With GGA-PBEsol, we obtain for the band of the Ge-H stretch of GeH2 bonded to two Si (the lower in wavenumber of 2 such; one mode per cell) at the reacting site before the step H* + H* → H2(g) (with one atom from each of two neighbouring top atoms that aren't dimerised (SiH-H and GeH-H); each site atom also has an outer H) on H-covered Si(001)-2×1 (2.4 nm² cell) (remark: not checked against measurements) an infrared intensity (per cell, field normal to the surface) of 7.1 km/mol. With GGA-PBEsol, we obtain for the band of the symmetric Ge-H stretch of GeH3 bonded to Si (2 modes per cell) at the reacting site after the step Ge2H6(g) → GeH3* + GeH3* (at the two atoms of one dimer (bare Si and bare Si)) on otherwise H-saturated 2×1 Si0.25Ge0.75(001) surface (A_cell = 2.5 nm²) (remark: not checked against measurements; the product may have lower forms) an infrared intensity (per cell, field normal to the surface) of 45 km/mol. Calculations on the band of the antisymmetric N-H stretch of weakly hydrogen-bonded NH2 bonded to Al and Mo (one mode per cell) at the reacting site after the step N-H* + MoO2Cl2 → N-MoO2Cl* + HCl on AlN(10-10) passivated with one NH2 group on every outermost Al and one H atom on every outermost N (A_cell = 0.9 nm²) with rev-vdW-DF2 (remark: not checked against measurements; the product may have lower forms) yield an infrared intensity (per cell, field normal to the surface) of 1.0 km/mol. Calculations on the band of the antisymmetric C-H stretch of CH3 bonded to N (the 2nd highest in wavenumber of 3 such; 4 modes per cell) at the reacting site after the step O-H* + Hf(NEtMe)4 → O-Hf(NEtMe)3* + HNEtMe on (101) surface of α-cristobalite SiO2 with 4.9 Q³ silanols/nm² (A_cell = 1.6 nm²) with r2SCAN+rVV10 (remark: not checked against measurements; the product may have lower forms) yield an infrared intensity (per cell, field normal to the surface) of 6.2 km/mol. Calculations on the band of the antisymmetric Si-N stretch of NH bonded to two Si (mixed with the bend of NH bonded to two Si; one mode per cell) at the reacting site after the step N-H* + MoF6 → N-MoF5* + HF on β-Si3N4(0001) functionalized with NH2 at 6.0/nm² and NH at 6.0/nm² (A_cell = 1.5 nm²) with GGA-PBEsol (remark: not checked against measurements; the product may have lower forms; less sure, as it couples to atoms that were held; rough, from few k-points) yield an infrared intensity (per cell, summed over both in-plane directions) of 370 km/mol. With rev-vdW-DF2, we obtain for the band of the rock of CH3 bonded to Si (mixed with the antisymmetric Si-C stretch of CH3 bonded to Si; the 2nd highest in wavenumber of 3 such; 2 modes per cell) at the reacting site after the step O-H* + SiMe3(NMe2) → O-SiMe3* + HNMe2 on hydroxylated monoclinic ZrO2(-111) (bridging OH density 4.5 nm⁻²) (A_cell = 1.3 nm²) (remark: not checked against measurements; the product may have lower forms) an infrared intensity (per cell, field normal to the surface) of 0.0 km/mol. With GGA-PBEsol, we obtain for the band of the O-H stretch of OH bonded to three Mg (12 modes per cell) on hydroxylated MgO(111), with 13.1 bridging OH per nm² (A_cell = 0.9 nm²) (remark: not checked against measurements; rough, from few k-points) an infrared intensity (per cell, summed over both in-plane directions) of 0.0 km/mol. Calculations on the band of the bend of OH bonded to In and Zn (the higher in wavenumber of 2 such; one mode per cell) on OH-terminated amorphous InGaZnO4 (6.9 OH nm⁻²) (A_cell = 1.2 nm²) with GGA-PBEsol (remark: not checked against measurements; one small patch, and a learned potential made the glass) yield an infrared intensity (per cell, field normal to the surface) of 1.1 km/mol. Calculations on the band of the antisymmetric deformation of CH3 bonded to C (2 modes per cell) at the reacting site after the step EtSH → SEt* + H* (EtSH dissociates at a bond to H) on clean Cu(111) (A_cell = 0.9 nm²) with r2SCAN+rVV10 (remark: not checked against measurements; the product may have lower forms) yield an infrared intensity (per cell, field normal to the surface) of 7.7 km/mol. Calculations on the band of the umbrella of CH3 bonded to C (mixed with the wag of CH2 bonded to C and N; 3 modes per cell) at the reacting site after the step Ge-H* + Hf(NEtMe)4 → Ge-Hf(NEtMe)3* + HNEtMe on Ge(100)-(2×1), with one H on each dimer atom (1.3 nm² cell) with GGA-PBEsol (remark: not checked against measurements; the product may have lower forms) yield an infrared intensity (per cell, field normal to the surface) of 18 km/mol. With r2SCAN+rVV10, we obtain for the band of the bend of OH bonded to Hf and Zn (the higher in wavenumber of 2 such; one mode per cell) at the reacting site after the step O-H* + ZnEt2 → O-ZnEt* + C2H6 on hydroxylated monoclinic HfO2(-111), with 2.3 terminal OH and 2.3 bridging OH per nm² (1.3 nm² cell) (remark: not checked against measurements; the product may have lower forms) an infrared intensity (per cell, field normal to the surface) of 39 km/mol. With rev-vdW-DF2, we obtain for the band of the Hf-O stretch of OH bonded to Hf and In (mixed with the In-O stretch of OH bonded to Hf and In; skeletal bend at In bonded to six O; one mode per cell) at the reacting site after the step O-H* + HfCl4 → O-HfCl3* + HCl on hydroxylated bixbyite In2O3(111), with 3.4 bridging OH per nm² (1.8 nm² cell) (remark: not checked against measurements; noisy force constants; the product may have lower forms) an infrared intensity (per cell, field normal to the surface) of 5.5 km/mol. With GGA-PBEsol, we obtain for the band of the umbrella of CH3 bonded to Si (3 modes per cell) at the reacting site after the step Si-H* + SiMe3(NMe2) → Si-SiMe3* + HNMe2 on hydrogen-terminated Si0.5Ge0.5(100) (2×1 reconstruction, one hydrogen atom at each end of every dimer) (A_cell = 1.2 nm²) (remark: not checked against measurements; one random arrangement of the alloy; the product may have lower forms) an infrared intensity (per cell, field normal to the surface) of 4.4 km/mol. Calculations on the band of the bend of OH bonded to two Al (the 3rd highest in wavenumber of 5 such; 4 modes per cell) at the reacting site after the step O-H* + MoCl5 → O-MoCl4* + HCl on OH-terminated α-Al2O3(0001) with 15.3 bridging OH nm⁻² (A_cell = 1.4 nm²) with GGA-PBEsol (remark: not checked against measurements; the product may have lower forms) yield an infrared intensity (per cell, field normal to the surface) of 84 km/mol.